* hexagonal InNb4C2Se(11-20) slab (P-6m2), 6.5 Å thick film: r2SCAN meta-GGA E_surf 2.03 J m⁻²
* tetragonal AlWTaTi (P4mm): DFT (PBEsol) lowest optical phonon frequency at Γ (imaginary shown as negative) 131.7 cm^-1
* monoclinic Ag2Ba8AsP (C2/m): AM05 DOS within ~0.4 eV of E_F 1.098 states/eV per atom
* Na2PdCl6, neutral Na vacancy in a sheet, 36-atom cell, from the pure elements: SevenNet-0 (machine-learned potential) (remark: doubtful) E_f 4.12 eV
* PtCo2Si2, thin film exposing the (100) face, thickness t ≈ 13 Å (ordered-cell indices): HISS calculated E_g 0.00 eV
* rhombohedral GeTe (R-3m), two-dimensional crystal, 2 ML: rVV10 ionization potential 4.49 eV
* orthorhombic PdK2S2(010) slab (Cmc21), 11.5 Å thick film: AM05 electron affinity 2.56 eV
* monoclinic CrLiGe2O6(001) slab (C2/c), 10.2 Å thick film: r2SCAN meta-GGA ionization potential 6.16 eV
* As2Te3 (C2/m): rVV10 lattice parameter along the a axis 7.210 Å, b-axis length 4.166 Å, c-axis lattice parameter 10.13 Å, density 5.980 g/cm^3, mean distance to the closest neighbouring atom 2.925 Å, mean interatomic distance between arsenic and its 6 nearest neighbouring atoms 2.975 Å; vs observed: As2Te3 (monoclinic, C2/m): density 6.25 g/cm³
* SrMnGe (P4/nmm): HSE06 hybrid DFT net magnetic moment μ 1.31 μB per atom
* tetragonal Ag3AsS4 (I-42m): DFT-LDA calculated largest eigenvalue gap in the neighborhood of the Fermi level 0.281 eV, calculated energy of the lowest unoccupied state relative to the highest occupied state 0.281 eV
* tetragonal AgCaF4 (I4/mcm), F-site Br (Br_F), on 1 of 16 sublattice sites: MS0 (remark: doubtful: it includes the strain energy of another functional's geometry) substitution energy 2.82 eV
* KGaPo2 (I4/mcm), Ge substituting for Ga, 1 in 8: HSE06 hybrid DFT largest atomic spin magnetic moment 0.065 μ_B
* tetragonal PtCo4Mn3 (P4mm): DFT (PBEsol) (remark: doubtful) lattice parameter along the a axis 3.530 Å, c-axis lattice parameter 7.072 Å
* tetragonal AgNiPt2(110) slab (P4/mmm), 5.8 Å thick film: optPBE-vdW DOS within ~0.2 eV of E_F 1.450 states/eV per atom, electron spin polarization in an energy window around E_F -48.74 %, largest atomic spin magnetic moment 0.769 μ_B
* rhombohedral AuPt3Sb8 (R-3), Sb-site Sn (Sn_Sb) (next to 1 Au, 2 Pt and 1 Sb), on 1 of 16 sublattice sites: OFR2 (remark: doubtful: it includes the strain energy of another functional's geometry) substitution energy -0.10 eV
* Hf5ZrAl2C2 (Amm2): r2SCAN+SOC (remark: doubtful: it includes the strain energy of another functional's geometry) heat of formation -0.71 eV atom⁻¹
* YIr4Ga6 (I-42m), (001) surface, 13.8 Å film: HSE06 hybrid DFT calculated E_g 0.00 eV
* monoclinic NbTaGa2O8 (P2): HSE06 hybrid DFT ΔH_mix relative to GaTaO4 (P2/c) and GaNbO4 (P2/c) -0.151 meV/atom
* rhombohedral Co5Te6 (R-3): DFT-LDA (remark: doubtful: it includes the strain energy of another functional's geometry) heat of formation -0.12 eV atom⁻¹
* Y4CSn2 (I4/mmm), neutral Sn vacancy, 35-atom cell: r2SCAN meta-GGA average displacement of first-nearest-neighbor atoms away from the defect site 0.084 Å, largest displacement of a host atom 0.194 Å
* monoclinic AlGaNAs (Cm): r2SCAN meta-GGA DOS within ~0.4 eV of E_F 0.048 states/eV per atom
* CuAl2-type FeGe2, Ge-site Na (Na_Ge), on 1 of 16 sublattice sites: r2SCAN meta-GGA DOS within ~0.4 eV of E_F 0.422 states/eV per atom, electron spin polarization in an energy window around E_F -13.28 %, total magnetic moment per cell 14.13 μ_B, largest atomic spin magnetic moment 2.214 μ_B
* tetragonal GaCd2LiS4 (I-42m), neutral vacant Li site (Va_Li), periodic cell with 32 atoms: DFT-LDA (remark: doubtful: the moment doesn't fit the electron count, so bands are partly filled on this k-mesh) calculated largest eigenvalue gap in the neighborhood of the Fermi level 1.695 eV, calculated energy of the lowest unoccupied state relative to the highest occupied state 0.000 eV